DFT results

| crystal | symmetry | method | result |
|---|---|---|---|
| BiReO4(TeO3) | #4 | HSE06 | theoretical minimum direct band gap 4.35 eV |
| K3Na(SO4)2 | P-3m1 | HSE06 | theoretical electronic band gap 7.5 eV |